DFT results

compound & symmetry & system & functional & remark & result \\
\hline
Ru₂CuAl₃ & P4/nmm & (100) slab, d_slab = 4.2 Å & LDA & - & DOS near E_F (about ±0.2 eV) 0.702 states/eV per atom \\
BaO₆Br₂ & C2/c & (010) slab, d_slab = 8.1 Å & GGA-PBEsol & - & electron affinity χ 2.8 eV \\
tungsten dichloride dioxide & Cc & freestanding sheet, 1L & MGGAC & - & VBM depth below vacuum 8.8 eV \\
dizirconium silicide & I4/mcm & Mg at the Zr position, substitution level 1/16 & r²SCAN & - & DOS near E_F (about ±0.4 eV) 0.608 states/eV per atom \\
magnesium sesquicarbide & Pnnm & - & HSE & - & Voigt–Reuss–Hill shear modulus 49.74 GPa; Young's modulus E in the Hill approximation 127.2 GPa; Poisson's ratio (Hill) 0.279; isotropic aggregate V_P 8.499 km/s; isotropic aggregate V_S 4.709 km/s; Θ_D (elastic) 672.4 K \\
Y₃Ru₂Au & P4/mmm & (110) slab, d_slab = 4.8 Å & GGA-PBEsol & doubtful & DOS near E_F (about ±0.2 eV) 0.712 states/eV per atom \\
Ba2CaAl2As4 & P-1 & Hg substituting for Al, 1 in 8 & GGA-PBEsol & - & substitution energy 1.0 eV \\
Sc₂CrH₆ & Fm3̄m & - & HLE16 & - & effective mass of electrons 0.71 mₑ \\
Y₄Ge₇ & P2₁ & neutral missing Ge atom (site 4 of 4), 44-atom host supercell, Y-rich regime & SOGGA & doubtful: it includes the strain energy of another functional's geometry & ΔE_f -0.6 eV \\
AcLaS₄ & Cm & - & r²SCAN & - & formation energy from the elements -2.1 eV per atom \\
Ni3Sn2Sb & Cmcm & (100) surface, 5.9 Å film & EV93 & - & work function φ 3.9 eV \\
Co₅GeSi₄ & P4/m & - & HSE & - & calculated electronic band gap 0.0 eV \\